- C₄H₈N₂O₂Se (P1̄, #2): rVV10 (remark: doubtful) direction-averaged hole mass m_h (harmonic mean) 3.350 m0
- MgZn2F6 (P-31m): r²SCAN+SOC direction-averaged hole mass m_h (harmonic mean) 2.259 m0